DFT results

r2SCAN predicts that Ba$_2$Au$_4$Sn$_3$Ge in P-4m2 has an electrons per atom (filled shells, Ba 5p) of 6.0, a band centre from the Fermi level (filled shells, Ba 5p) of -13.63 eV, an electrons per atom (filled shells, Au 5d) of 9.7, a band centre from the Fermi level (filled shells, Au 5d) of -4.82 eV, an electrons per atom (filled shells, Sn 5s) of 1.7 and a band centre from the Fermi level (filled shells, Sn 5s) of -7.30 eV. r2SCAN gives RhIrGe$_4$ in C2/c an electrons per atom (filled shells, Ge 4p) of 2.5 and a band centre from the Fermi level (filled shells, Ge 4p) of -4.00 eV. r2SCAN gives Sc$_2$MgIn in Cmcm an electrons per atom (filled shells, Sc 3d) of 1.9, a band centre from the Fermi level (filled shells, Sc 3d) of -1.24 eV, an electrons per atom (filled shells, In 5s) of 1.3, a band centre from the Fermi level (filled shells, In 5s) of -5.90 eV, an electrons per atom (filled shells, In 5p) of 3.1 and a band centre from the Fermi level (filled shells, In 5p) of -2.09 eV. r2SCAN predicts that Y3Ru3Al in Cmcm has an electrons per atom (filled shells, Y 4d) of 1.9, a band centre from the Fermi level (filled shells, Y 4d) of -2.11 eV, an electrons per atom (filled shells, Ru 4d) of 7.5, a band centre from the Fermi level (filled shells, Ru 4d) of -2.15 eV, an electrons per atom (filled shells, Al 3p) of 2.1 and a band centre from the Fermi level (filled shells, Al 3p) of -2.64 eV. r2SCAN predicts that Y$_8$MgAg$_2$ in C2/m has an electrons per atom (filled shells, Y 4d) of 2.1, a band centre from the Fermi level (filled shells, Y 4d) of -1.01 eV, an electrons per atom (filled shells, Ag 4d) of 9.7 and a band centre from the Fermi level (filled shells, Ag 4d) of -5.20 eV. r2SCAN predicts that BaCu$_3$O$_4$ in Cmmm has an electrons per atom (filled shells, Ba 5p) of 5.9, a band centre from the valence band top (filled shells, Ba 5p) of -12.09 eV, an electrons per atom (filled shells, Cu 3d) of 9.2, a band centre from the valence band top (filled shells, Cu 3d) of -2.94 eV, an electrons per atom (filled shells, O 2p) of 5.2 and a band centre from the valence band top (filled shells, O 2p) of -3.75 eV. r2SCAN+rVV10 gives AlSbSeCl$_4$ in I-4 an electrons per atom (filled shells, Cl 3p) of 5.5 and a band centre from the valence band top (filled shells, Cl 3p) of -2.12 eV. r2SCAN+U predicts that Co2Ti3P6TeO24 in R3 has an electrons per atom (filled shells, Co 3d) of 7.2, a band centre from the valence band top (filled shells, Co 3d) of -4.11 eV, an electrons per atom (filled shells, Ti 3d) of 2.0, a band centre from the valence band top (filled shells, Ti 3d) of -4.82 eV, an electrons per atom (filled shells, P 3p) of 1.0 and a band centre from the valence band top (filled shells, P 3p) of -7.55 eV. r2SCAN+rVV10 predicts that C$_{10}$H$_4$Br$_2$O$_3$ in P2$_1$/c has an electrons per atom (filled shells, C 2p) of 2.5, a band centre from the valence band top (filled shells, C 2p) of -5.24 eV, an electrons per atom (filled shells, H 1s) of 0.7, a band centre from the valence band top (filled shells, H 1s) of -6.05 eV, an electrons per atom (filled shells, O 2p) of 4.3 and a band centre from the valence band top (filled shells, O 2p) of -3.92 eV. r2SCAN gives Ag$_2$TiTeO$_6$ in R3 an electrons per atom (filled shells, Te 5p) of 1.2, a band centre from the valence band top (filled shells, Te 5p) of -6.28 eV, an electrons per atom (filled shells, O 2p) of 5.0 and a band centre from the valence band top (filled shells, O 2p) of -3.48 eV. r2SCAN+rVV10 predicts that RbInSiTe$_4$ in P2$_1$/m has an electrons per atom (filled shells, Rb 4p) of 6.0, a band centre from the valence band top (filled shells, Rb 4p) of -11.72 eV, an electrons per atom (filled shells, In 5s) of 1.1, a band centre from the valence band top (filled shells, In 5s) of -6.07 eV, an electrons per atom (filled shells, In 5p) of 1.7 and an electrons per atom (filled shells, Si 3p) of 2.5. r2SCAN+rVV10 predicts that SiTe in P-3m1 has an electrons per atom (filled shells, Si 3p) of 2.5, an electrons per atom (filled shells, Te 5s) of 1.8, a band centre from the Fermi level (filled shells, Te 5s) of -12.09 eV, an electrons per atom (filled shells, Te 5p) of 4.1 and a band centre from the Fermi level (filled shells, Te 5p) of -3.86 eV.